Simulation summary

DFT-LDA run on In₃₂P₃₁N (No. 215), compare: mixture finished: LDA equilibrium volume = 24.36 Å³/atom, E_f (LDA) = -0.200 eV/atom
r2SCAN meta-GGA run on ordered Hf₀.₂₅Ti₀.₇₅N(011̄8) surface (No. 166) finished: work function φ = 2.54 eV
r2SCAN meta-GGA run on RbHf2Sb3O12 (R-3c) finished: atomic volume = 18.4 Å³/atom
r2SCAN meta-GGA run on 211 MAX phase Zr₂AlC, dilute Pd impurity finished: Al-site substitutional solution enthalpy of Pd at solute saturation = 1.50 eV, relaxation volume of Pd on the Al site = -2.5 Å^3
r2SCAN meta-GGA run on Mn₃CoSi₄ (No. 146), interstitial oxygen atom (Oᵢ) finished: E_b of one added O atom = 0.20 eV, lattice volume expansion due to a single oxygen interstitial = 11.2 Å^3, change in total magnetic moment of the cell on adding one O atom = -0.09 μB
derived from a search for surface states (r2SCAN) run on CdCN2 (R-3m) finished: fraction of the bulk semilocal band gap retained at the surface = 77 %
r2SCAN+rVV10 run on Na3SbTe3 (P213), neutral Sb vacancy, Sb-rich finished: formation energy = 1.57 eV
r2SCAN meta-GGA run on Cu₁₆Fe₇PdSn₈Se₃₂ (No. 121) finished: density = 5.63 g/cm³, ΔE vs. competing phases = 42 meV/atom, cohesive energy (E_coh) = 3.56 eV/atom
r2SCAN meta-GGA run on NiIn₇V₈O₃₂ (No. 12) finished: compression modulus = 88 GPa
r2SCAN meta-GGA run on PbPtSe (P213) finished: magnetic moment per atom = 0.00 Bohr magnetons per atom
DD-r2SCANH run on NH₄(HF)₃F (No. 161) finished: computed band gap = 14.18 eV
r2SCAN meta-GGA run on Cs₂HfI₆ (No. 225) finished: modulus of rigidity = 6 GPa, Young's modulus = 14 GPa